{"formula": "alpha-Al2O3", "case": "point defect Os_{Al}, charge -2, spin 1/2, about C1 symmetry, nucleus: Al with 6 O at 1.74 to 2.05 Å, 3.53 Å from the atom with the most spin", "xc": "DD-PBE0 on HSE06 geometries", "remark": "this charge is never the stable one; the isotropic part lacks core polarization", "a_iso(²⁷Al) [MHz]": 4.63, "²⁷Al dipolar hyperfine coupling b (A∥ = a_iso + 2b) [MHz]": 0.81}
{"formula": "reaction RuF5* → RuF4* + F* on Ru/Si-terminated CsCl-type RuSi(110) with 3.1 N(CH3)2 per nm² preadsorbed", "case": "simulation cell of 0.97 nm² in the surface plane", "xc": "r2SCAN+rVV10//rev-vdW-DF2", "remark": "the same calculation in rev-vdW-DF2 missed its lab check on clean surfaces' barriers; an adsorbed state may be short-lived; the saddle has no imaginary mode on a rigid slab", "intrinsic activation energy of the surface step, from the adsorbed reactant [eV]": 0.11}
{"formula": "CH3CH2OH/Pt(111)", "xc": "optB88-vdW//rev-vdW-DF2", "remark": "the same calculation in rev-vdW-DF2 missed its lab check on binding energies", "Gibbs adsorption energy within the harmonic approximation at 200 °C and 10 Pa [eV]": 0.47, "Gibbs adsorption energy within the harmonic approximation at 300 °C and 10 Pa [eV]": 0.70, "Gibbs adsorption energy within the harmonic approximation at 400 °C and 10 Pa [eV]": 0.94}
{"formula": "amorphous InGaZnO4 with a low mass density of 5.53 g cm⁻³", "case": "Zn atom (bonded to 5 O; 2.46 Å from the defect) at two interstitial H from a split H2 (charge 0; as one H on metal and a hydroxyl; the metals nearest to either H are Zn at 1.6 Å, Ga at 2.4 Å, Zn at 2.5 Å, Ga at 2.6 Å and Zn at 2.7 Å)", "xc": "HSE06 on r2SCAN geometries", "remark": "such values missed their lab check; a learned potential made the glass", "QCC C_Q for Zn-67 [MHz]": -16.6}
{"formula": "CH adsorbed on Si-terminated tetragonal WSi2(112) precovered with 12.1 N per nm²", "case": "1.24 nm² cell", "xc": "rev-vdW-DF2", "remark": "the surface itself rearranges; the layer rearranges into a higher form than its reference, and a lower one may exist; the layer has a lower arrangement that the search missed; may include a further rebuilding of the surface", "Bader net charge Q_ads [e]": -1.73, "adsorption-induced work function change [eV]": -0.22, "highest harmonic wavenumber of the adsorbate [1/cm]": 3039}
{"formula": "one H atom on free-standing graphene with a six-atom hole (one ring) whose 6 rim atoms each carry one H", "xc": "r2SCAN+rVV10", "remark": "not checked against measurements; roughly relaxed, and needn't be a minimum or a saddle", "energy relative to the gas-phase atom at the neck of the widest pore [eV]": 0.06}
{"formula": "amorphous Ga-Zn oxide (Ga:Zn = 2:1)", "case": "Ga atom (bonded to 4 O at 1.83 to 1.89 Å) (the higher in coupling of 2 such), defect-free, quenched sample 3", "xc": "r2SCAN with semicore states", "remark": "such values missed their lab check; a learned potential made the glass", "⁷¹Ga quadrupolar coupling constant C_Q [MHz]": -11.4}
{"formula": "3C-SiC", "sg": "F-43m", "case": "O on C's site next to O on C's site, 3C polytype, charge +2, Cs symmetry", "xc": "r2SCAN", "avg. O–Si separation (3 Si neighbours, O of the defect nearer to its closest Si) [Å]": 1.809, "mean bond length d_O–Si over 3 bonds of the defect O whose shortest bond to Si is the longer of the two [Å]": 1.865, "total spin magnetic moment [μB]": 0}
{"formula": "gaseous FeH(CO)4", "case": "name: tetracarbonylhydridoiron", "xc": "binary-encounter-Bethe (BEB) theory on Hartree-Fock orbitals with an ωB97M-V threshold", "remark": "not checked against measurements; its ionization threshold is unsure", "total cross section for ionization by electron impact at 10 eV [Å²]": 0.149, "total cross section for ionization by electron impact at 12 eV [Å²]": 0.409, "total cross section for ionization by electron impact at 15 eV [Å²]": 0.977}
{"formula": "amorphous In2O3", "case": "O atom (bonded to 3 In at 2.01 to 2.11 Å), defect-free, quenched sample 7", "xc": "r2SCAN with semicore states", "remark": "such values missed their lab check; a learned potential made the glass", "C_Q(¹⁷O) [MHz]": 5.10}
{"formula": "MgSiO3 with an amorphous structure", "case": "reaction Si-O + H2 → Si-H + H-O of one molecule with one Si-O bond, one scissile bond of 1.62 Å chosen for a low-energy product, 4 O around the attacked Si, 1 Si and 2 Mg around the leaving O at 91° and 170° to the scissile bond", "xc": "transition-state theory on r2SCAN+rVV10", "remark": "not checked against measurements; a learned potential made the glass; other bonds change too; includes the molecule's move from another atom, where it may react more easily; no tunnelling or back reaction", "log10 prefactor (s⁻¹, incl. ZPE term, 25 °C)": 14.0, "log10 prefactor (s⁻¹, incl. ZPE term, 400 °C)": 13.3, "log10 prefactor (s⁻¹, incl. ZPE term, 900 °C)": 13.1}
{"formula": "bare HfN(100) following fluorine adsorption, 2.5 × 10¹⁴ cm⁻² F added", "case": "reaction F(g) → F(surface), lateral cell area of 0.81 nm²", "xc": "r2SCAN+rVV10", "remark": "not checked against measurements", "mean energy change of the reaction on going from zero to this coverage [eV]": -6.39}
{"formula": "amorphous HfO2 film on amorphous Al2O3", "case": "Al atom (bonded to 3 O at 1.78 to 1.89 Å and 1 Hf at 3.10 Å; 1.4 Å from the defect's centre; at the interface) at an O vacancy (charge 0; 0.1 Å into the amorphous Al2O3 from the interface) in a stack", "xc": "HSE06 ΔSCF", "remark": "atoms' shifts narrowly missed their lab check; one small model of the interface; a lower structure may be missing; the frozen core made Al's shifts 12% off in test molecules", "Al 2p CLS vs. mean BE inside defect-free a-Al2O3 [eV]": -1.39}
{"formula": "wurtzite AlN", "case": "Ge_{Al}–N_{i} pair, charge +1, spin 1/2, about Cs symmetry, nucleus: Al with 4 N at 1.86 to 1.88 Å, 1.88 Å from the atom with the most spin", "xc": "r2SCAN on HSE06 geometries", "²⁷Al quadrupolar coupling constant [MHz]": 8.83, "atomic spin population (Voronoi partitioning) [electrons]": 0.005}
{"formula": "short-circuited W(110)/Pca2_1-HfO2(001)/W(110) heterostructure", "case": "8 cation planes thick, bcc W strained to fit the film, abrupt single-domain model, polarization counted from cubic fluorite, with 1/2 O removed for each outermost cation at its top interface", "xc": "TASK on r2SCAN+rVV10 geometries", "remark": "not checked against measurements", "interface-averaged electron Schottky barrier in the up-polarized state minus that in the down-polarized state [eV]": -0.57}
{"formula": "a single Cu adatom at a close-packed step of Pd(100)", "xc": "r2SCAN+rVV10", "remark": "this method missed its lab check on barriers; the slab's magnetism may be an artefact", "hopping activation energy on the upper side of the step, on the terrace [eV]": 0.747, "diffusion barrier for hopping along the lower step edge [eV]": 0.526, "Ea for step descent by hopping (initial state at the upper step edge) [eV]": 1.006, "saddle-point energy for hopping down the step relative to the terrace-diffusion saddle point [eV]": 0.319, "energy barrier for an adatom at the upper step edge to descend by exchange with a step-edge atom [eV]": 0.744, "saddle-point energy for step descent by exchange relative to the terrace-diffusion saddle point [eV]": 0.058}